{"compound": "(0001) face of α-quartz (SiO2), originally adsorbate-free and capped by Si-O-Si bridges, with 7.0 × 10¹⁴ O atoms/cm² each replaced by 2 Cl", "system": "in-plane supercell area: 1.44 nm2", "method": "HSE06//r²SCAN+rVV10", "remark": "a rebuilt layer, which a real surface needn't reach", "shift of the vacuum level from the unmodified surface, relative to the potential deep in the slab [eV]": 0.07}
{"compound": "gaseous Se(SiMe3)", "system": "name: (trimethylsilyl)selenium", "method": "binary-encounter-Bethe (BEB) theory on G0W0 levels//ωB97X-D3(BJ)", "remark": "not checked against measurements", "total electron impact ionisation cross-section at 70 eV [Å²]": 17.7, "total electron impact ionisation cross-section at 100 eV [Å²]": 16.7, "total electron impact ionisation cross-section at 200 eV [Å²]": 12.6, "total electron impact ionisation cross-section at 500 eV [Å²]": 7.10, "total electron impact ionisation cross-section at 1000 eV [Å²]": 4.23}
{"compound": "protolytic elimination of HBr from WBr4F + HF to form WBr3F2 in the gas phase", "method": "CCSD(T)//ωB97X-D3(BJ)", "remark": "the same calculation in ωB97M-V missed its lab check on transition metals' reaction enthalpies; strong spin-orbit coupling is left out", "reaction enthalpy ΔHr (298 K) [kJ mol⁻¹]": -6.9}
{"compound": "bare Mo(110) slab", "system": "Si atom (in C4H11NSi; bonded to 2 H and N, and to 3 Mo of the surface) of reacted SiH3(NEt2) (split into C4H11NSi (on Mo) and 2 × H (on Mo)), coverage = 0.89/nm2", "method": "RPBE ΔSCF on r²SCAN+rVV10 geometries", "remark": "not checked against measurements; other products may be lower", "core-level Si 2p3/2 binding-energy shift (relative to Si bonded to 3 H and N in gaseous SiH3(NEt2), after adding the adsorbate-free surface's work function) [eV]": -1.93}
{"compound": "otherwise H-terminated Si(001)-(2×1) with nonrebonded SB steps", "system": "reaction SiH2Cl* + H* → SiH2* + HCl(g) (elimination from an adsorbed fragment; the group's Cl leaves with the other site's H) at two neighbouring atoms of a step's edge (Si-SiH2Cl and Si-H), 4.73 nm² simulation cell", "method": "r²SCAN+rVV10", "remark": "not checked against measurements; a lower path may exist; the path ends above the lowest product, and the step's own rise may be far lower; the path's product lies well above the lowest", "overall barrier height, largest energy difference between any state and a later, higher one, counting desorption [eV]": 3.33}
{"compound": "β-silicon nitride", "space_group": "P63/m, hexagonal", "system": "Al(Si)–Al(Si) center, charge -1, spin 1/2, about Cs symmetry, nucleus: Si with 4 N at 1.74 Å, 3.33 Å from the atom with the most spin, mean of 2 alike", "method": "PBEsol on HSE06 geometries", "Voronoi spin population of the atom [electrons]": 0.001}
{"compound": "4H-silicon carbide", "system": "Ge(Si)–v(C) center, hexagonal Si site plus cubic (k) C site, M(q = -1) = 1 μ_B, M(q = -2) = 0 μ_B", "method": "r2SCAN", "remark": "such values missed their lab check", "ΔE_rel at q = -1, initial geometry q = -2 [eV]": 0.57, "Huang-Rhys parameter for charge state -1, from the relaxed geometry of charge state -2": 20, "effective harmonic phonon energy of the q = -1 potential energy curve in the -1/-2 configuration coordinate diagram [meV]": 25, "ΔE_rel at q = -2, initial geometry q = -1 [eV]": 0.66, "Huang-Rhys parameter for charge state -2, from the relaxed geometry of charge state -1": 18, "effective harmonic phonon energy of the q = -2 potential energy curve in the -1/-2 configuration coordinate diagram [meV]": 34}
{"compound": "gaseous TaO2", "system": "name: tantalum dioxide", "method": "binary-encounter-Bethe (BEB) theory on G0W0 levels//ωB97X-D3(BJ)", "remark": "not checked against measurements", "total electron impact ionisation cross-section at 10 eV [Å²]": 0.147, "total electron impact ionisation cross-section at 12 eV [Å²]": 0.487, "total electron impact ionisation cross-section at 15 eV [Å²]": 1.71, "total electron impact ionisation cross-section at 20 eV [Å²]": 3.61, "total electron impact ionisation cross-section at 30 eV [Å²]": 5.93, "total electron impact ionisation cross-section at 50 eV [Å²]": 7.83}
{"compound": "gallium arsenide (GaAs)", "system": "As(Ga)–v(Ga) center, charge 0, spin 1/2, about C1 symmetry, nucleus: Ga with 4 As at 2.43 to 2.52 Å, 2.43 Å from the atom with the most spin", "method": "HSE06", "remark": "probably depends on the cell's size; the isotropic part lacks core polarization", "isotropic hf interaction constant a of ⁶⁹Ga [MHz]": -49.4, "⁶⁹Ga anisotropic hyperfine parameter b (A∥ = a + 2b) [MHz]": 5.29}
{"compound": "amorphous phase of In-Ga-Zn-O with 1:3:2 cation stoichiometry", "system": "metal with a share of the trapped electrons at interstitial H (charge -1; with two electrons trapped on metals)", "method": "r2SCAN", "remark": "such values missed their lab check, which had only other elements; a learned potential made the glass; some sites may ionize in a larger cell; some sites include a lasting rearrangement of the glass; most sites are probably less stable than at charge +1", "¹¹⁵In NMR quadrupolar coupling magnitude abs(C_Q), averaged over the 6 sites with 5 In–O bonds each [MHz]": 320}
{"compound": "amorphous phase of In-Ga-Zn-O with 1:1:2 cation stoichiometry", "system": "In atom (neighbours O at 2.07, 2.17, 2.40, 2.42 and 2.55 Å; H at 1.73 Å; nearest metal Zn at 3.21 Å; 1.73 Å from the defect) at an O vacancy holding two H (charge 0; as two H on metals; the missing O was bonded to 2 In and 2 Zn; nearest metals Zn at 1.8 Å, In at 2.2 Å, In at 2.4 Å, Zn at 2.6 Å and Ga at 3.3 Å)", "method": "r2SCAN", "remark": "not checked against measurements; a learned potential made the glass; with the core hole its sign may differ", "initial-state contribution to the In 1s binding energy shift from the average over In atoms in the defect-free film [eV]": 0.27, "In 1s BE shift (initial state only, same atom, defective minus pristine) [eV]": 0.17}
{"compound": "interstitial boron at the metastable variant of the coincidence interface of θ-phase CuAl2(001) with Al termination and TaN(0001) with the WC structure and N termination", "system": "Γ = 1/1.08 atoms/nm², 3:15 interface supercell, twisted by 15°, TaN lattice strained 0.1% and -3.7%", "method": "PBEsol", "remark": "the same calculation in r2SCAN missed its lab check; an idealized interface, with no sites tried inside the TaN; the clean interface may be only metastable; a lower structure may exist; the fracture surfaces are metastable; the conductor would break within itself first", "effect of solute on work of separation, per solute atom, Rice-Wang (positive = cohesion-enhancing, negative = embrittling), CuAl2-side fracture surface carrying the solute [eV]": -0.10}
{"compound": "Ru(0001), with a quarter layer of O in hcp hollows (2×2)", "system": "Ru atom (in C6H8Ru; bonded to 4 C, and to O and 3 Ru of the surface) of reacted (benzene)(1,3-cyclohexadiene)ruthenium (split into C6H8Ru (on O and Ru) and C6H6 (with no bond to the surface)), coverage 0.99 per nm²", "method": "RPBE ΔSCF on r²SCAN+rVV10 geometries", "remark": "its lab check passed, but had no case like this; other products may be lower; less sure for a transition metal in a compound", "binding energy of the Ru 3d5/2 photoemission line (zero at the Fermi level, calibrated using one measured line) [eV]": 279.65, "ΔEB(Ru 3d5/2) relative to the substrate line [eV]": -0.34}
{"compound": "ferroelectric orthorhombic hafnium oxide", "system": "Sr(Hf)–Sr(Hf) center, most stable configuration of each charge state", "method": "DD-r²SCAN", "remark": "not checked against measurements", "charge-state transition level (1-/0) referenced to the VBM [eV]": 1.32, "pressure derivative of the (0/-1) level position above the valence-band maximum [meV/GPa]": 4, "pressure coefficient of the (0/-1) transition level relative to the conduction band, as depth below the CBM [meV/GPa]": 7}
{"compound": "amorphous InGaO_x (In/Ga = 1/2)", "system": "Ga atom (bonded to 4 O; 2.91 Å from the defect) at an O vacancy holding one H (charge -1; as H on metal; the missing O was bonded to 3 Ga; nearest metals Ga at 1.9 Å, Ga at 2.2 Å, Ga at 2.5 Å, Ga at 2.5 Å and Ga at 2.9 Å)", "method": "r2SCAN", "remark": "such values missed their lab check; a learned potential made the glass; metals trap two of the electrons, and in HSE06 such forms are almost never as stable as charge +1; includes a lasting rearrangement of the glass", "⁷¹Ga quadrupole coupling C_Q (eQV_zz/h) [MHz]": -19.6, "EFG asymmetry parameter η": 0.83}
{"compound": "the reaction HfF4* + H* → HfF3* + HF* on Si-terminated HfSi(210) (axes b < c < a)", "method": "harmonic transition-state theory on RPBE//rev-vdW-DF2", "log10 of the forward rate constant in site⁻¹ s⁻¹ at 200 °C and unit coverages": -4.4, "log10 of the forward rate constant in site⁻¹ s⁻¹ at 300 °C and unit coverages": -1.0, "log10 of the forward rate constant in site⁻¹ s⁻¹ at 400 °C and unit coverages": 1.3, "log10 of the reverse rate constant in s⁻¹ at 300 °C, per site at unit coverages": 10.9}